Task: estimate the PBE+D3(BJ) result for AlB3N4 [Imm2].
Answer: CBM effective mass 0.82 m₀

Task: estimate the DFT-LDA result for Ga8TaTi4Sc [C2/m, #12] (-1% uniaxial strain along [001]).
Answer: electronic DOS in a window of about ±0.4 eV centered on the Fermi energy 0.681 states/eV per atom

Q: What does DFT (PBEsol) give for CuNi2Co2 [R-3m, #166] (+3% biaxial strain in the (0001) plane)?
A: The electronic DOS in a window of about ±0.2 eV centered on the Fermi energy is 1.174 states/eV per atom, the spin polarization P close to the Fermi level is -71.58 %, the maximum spin magnetic moment on a single atom is 1.674 Bohr magnetons, the elastic strain energy is 25.61 meV per atom and the mean in-plane stress σ_∥ (positive = tensile) is 11.99 GPa.

Measurements on Hf0.5Ti0.5O2 (orthorhombic, Pbcn) find an optical gap of 3.42 eV (nanostructure, nanocrystalline sputtered film, allowed indirect transition, optical transmission).
Q: What does HSE06+D3(BJ) give for ordered Hf0.5Ti0.5O2 [P-4m2, #115]?
A: The computed E_gap is 3.97 eV.